LAK on r2SCAN geometries predicts that an In atom (bonded to 5 O; 3.21 Å from the defect) at interstitial H (charge -1; as H on metal; nearest metals In at 1.9 Å, Zn at 1.9 Å, Zn at 2.5 Å, In at 3.2 Å and In at 3.3 Å) in amorphous InGaZnO4 generated with a cooling rate of 3 K/ps (remark: such values missed their lab check, which had only other elements; a learned potential made the glass; usually not the lowest form at this charge; includes a lasting rearrangement of the glass) has a ¹¹⁵In quadrupolar coupling constant C_Q of 345 MHz.